DFT results

| Formula | Space group | Theory | E_f [eV atom⁻¹] |
|---|---|---|---|
| ordered Sn1.75Si0.25GeC | Cm | PET-MAD-S 1.6 (machine-learned potential) | 0.5 |
| PtZnAg7 | Imm2 | GGA-PBEsol | 0.0 |